Calculated properties

compound, symmetry, theory, colour CIELAB (L*), colour CIELAB (a*), colour CIELAB (b*), colour CIELAB (C*)
Sc6C2ON2, C2/m, r²SCAN, 65, -2, 5, 5